Task: estimate the DFT-PBEsol result for rutile-phase TiO$_2$ containing 1 Al in place of Ti and 1 F in place of O per 8 formula units (lowest arrangement found, (110) film clamped to the lattice of MoO2, space group P1, the ideal rutile cell's axes a ≤ b, single domain at 0 K and fixed strain) (remark: the same calculation in r2SCAN+rVV10 missed its lab check; the cell is polar, so this may be a frozen ferroelectric's response; undoped rutile TiO2 comes out much too soft).
Answer: permittivity between fields of ±1 MV/cm (normal to the film) 55.6, polarization induced by 1 MV/cm (normal to the film, in the stiffer sense) 4.42 μC/cm² and energy density stored at 1 MV/cm (normal to the film, in the stiffer sense) 2.15 J/cm³

Q: What does DFT-PBEsol give for a perovskite-type SrTiO$_3$/SrHfO$_3$ superlattice with (110) interfaces (1 and 1 cation planes in turn, stress-free, space group P21, pseudocubic axes a ≤ b, single domain at 0 K and fixed strain) (remark: the same calculation in r2SCAN+rVV10 missed its lab check; the cell is polar, so this may be a frozen ferroelectric's response; omits the quantum motion that keeps real SrTiO3 non-polar)?
A: The permittivity between fields of ±1 MV/cm (normal to the layers) is 56.0, the polarization induced by 1 MV/cm (normal to the layers) is 4.87 μC/cm² and the energy density stored at 1 MV/cm (normal to the layers) is 2.43 J/cm³.

Q: What does r2SCAN+rVV10 with PBEsol's Born charges and ε∞ give for perovskite-phase KNbO$_3$ ((001) film at +3% biaxial strain, space group Amm2, pseudocubic axes a ≤ b, single domain at 0 K and fixed strain) (remark: this method missed its lab check; the cell is polar, so this may be a frozen ferroelectric's response)?
A: The permittivity between fields of ±1 MV/cm (normal to the film) is 57.5, the polarization induced by 1 MV/cm (normal to the film) is 5.00 μC/cm² and the energy density stored at 1 MV/cm (normal to the film) is 2.46 J/cm³.

Task: estimate the DFT (LDA) result for perovskite SrZrO3 ((110) film at 0% biaxial strain, space group P-1, pseudocubic axes a ≤ b, single domain at 0 K and fixed strain) (remark: not checked against measurements).
Answer: permittivity between fields of ±1 MV/cm (normal to the film) 33.8, polarization induced by 1 MV/cm (normal to the film) 2.91 μC/cm² and energy density stored at 1 MV/cm (normal to the film) 1.46 J/cm³

Q: What does r2SCAN+rVV10 with PBEsol's Born charges and ε∞ give for rutile-structured TiO$_2$ ((100) film strained 25% of the way to the lattice of IrO2, space group P42/mnm, the ideal rutile cell's axes, single domain at 0 K and fixed strain) (remark: this method missed its lab check; functionals disagree on whether it's polar; its symmetry isn't settled; undoped rutile TiO2 comes out much too soft)?
A: The permittivity between fields of ±1 MV/cm (normal to the film) is 268, the polarization induced by 1 MV/cm (normal to the film) is 23.67 μC/cm² and the energy density stored at 1 MV/cm (normal to the film) is 9.25 J/cm³.

Task: estimate the DFT (LDA) result for Ruddlesden-Popper Sr3Hf2O7 ((001) film at +2% biaxial strain, space group Cmc21, the ideal Ruddlesden-Popper cell's axes a ≤ b, single domain at 0 K and fixed strain) (remark: not checked against measurements).
Answer: permittivity between fields of ±1 MV/cm (normal to the film) 15.9, polarization induced by 1 MV/cm (normal to the film) 1.32 μC/cm² and energy density stored at 1 MV/cm (normal to the film) 0.66 J/cm³

Q: What does DFT (LDA) give for a (101) superlattice of rutile TiO2 and SnO2 (1 and 1 cation planes in turn, stress-free, space group Pc, the ideal rutile cell's axes, single domain at 0 K and fixed strain) (remark: the same calculation in r2SCAN+rVV10 missed its lab check; the cell is polar, so this may be a frozen ferroelectric's response; undoped rutile TiO2 comes out much too soft)?
A: The permittivity between fields of ±1 MV/cm (normal to the layers) is 23.5, the polarization induced by 1 MV/cm (normal to the layers, in the stiffer sense) is 1.98 μC/cm², the energy density stored at 1 MV/cm (normal to the layers, in the stiffer sense) is 0.99 J/cm³, the polarization induced by 1 MV/cm (normal to the layers, in the softer sense) is 2.00 μC/cm² and the energy density stored at 1 MV/cm (normal to the layers, in the softer sense) is 1.00 J/cm³.

Q: What does r2SCAN+rVV10 with PBEsol's Born charges and ε∞ give for rutile TiO$_2$ with 1 B_Ti and 1 H_i per 8-f.u. cell (lowest arrangement found, stress-free, space group P1, the ideal rutile cell's axes a ≤ b, single domain at 0 K and fixed strain) (remark: this method missed its lab check; the cell is polar, so this may be a frozen ferroelectric's response; undoped rutile TiO2 comes out much too soft)?
A: The permittivity between fields of ±1 MV/cm (along b) is 87.9, the polarization induced by 1 MV/cm (along b, in the stiffer sense) is 7.58 μC/cm², the energy density stored at 1 MV/cm (along b, in the stiffer sense) is 3.79 J/cm³, the polarization induced by 1 MV/cm (along b, in the softer sense) is 7.81 μC/cm² and the energy density stored at 1 MV/cm (along b, in the softer sense) is 3.94 J/cm³.

Q: What does r2SCAN+rVV10 with PBEsol's Born charges and ε∞ give for Al-doped anatase TiO$_2$ with 4 Al substituting for Ti and 2 oxygen vacancies per 16 formula units (lowest arrangement found, stress-free, space group P-1, the ideal anatase cell's axes a ≤ b, single domain at 0 K and fixed strain) (remark: this method missed its lab check; a lower form of the anatase cell exists)?
A: The permittivity between fields of ±1 MV/cm (along b) is 21.1, the polarization induced by 1 MV/cm (along b) is 1.78 μC/cm² and the energy density stored at 1 MV/cm (along b) is 0.89 J/cm³.

Q: What does DFT (LDA) give for a (100) superlattice of rutile TiO2 and HfO2 (1 and 3 cation planes in turn, stress-free, space group P2, the ideal rutile cell's axes, single domain at 0 K and fixed strain) (remark: the same calculation in r2SCAN+rVV10 missed its lab check; undoped rutile TiO2 comes out much too soft)?
A: The permittivity between fields of ±1 MV/cm (normal to the layers) is 29.2, the polarization induced by 1 MV/cm (normal to the layers) is 2.49 μC/cm² and the energy density stored at 1 MV/cm (normal to the layers) is 1.25 J/cm³.

Task: estimate the r2SCAN+rVV10 with PBEsol's Born charges and ε∞ result for a superlattice of alternating rutile TiO$_2$ and HfO$_2$ layers in the (110) orientation (2 and 2 cation planes in turn, stress-free, space group P-1, the ideal rutile cell's axes a ≤ b, single domain at 0 K and fixed strain) (remark: this method missed its lab check; undoped rutile TiO2 comes out much too soft).
Answer: permittivity between fields of ±1 MV/cm (normal to the layers) 40.4, polarization induced by 1 MV/cm (normal to the layers) 3.48 μC/cm² and energy density stored at 1 MV/cm (normal to the layers) 1.73 J/cm³

Q: What does r2SCAN+rVV10 with PBEsol's Born charges and ε∞ give for a perovskite-type SrTiO$_3$/BaTiO$_3$ superlattice with (110) interfaces (1 and 1 cation planes in turn, stress-free, space group Pm, pseudocubic axes a ≤ b, single domain at 0 K and fixed strain) (remark: this method missed its lab check; the cell is polar, so this may be a frozen ferroelectric's response; omits the quantum motion that keeps real SrTiO3 non-polar)?
A: The permittivity between fields of ±1 MV/cm (normal to the layers) is 70.4, the polarization induced by 1 MV/cm (normal to the layers, in the stiffer sense) is 4.72 μC/cm², the energy density stored at 1 MV/cm (normal to the layers, in the stiffer sense) is 2.25 J/cm³, the polarization induced by 1 MV/cm (normal to the layers, in the softer sense) is 7.56 μC/cm² and the energy density stored at 1 MV/cm (normal to the layers, in the softer sense) is 4.28 J/cm³.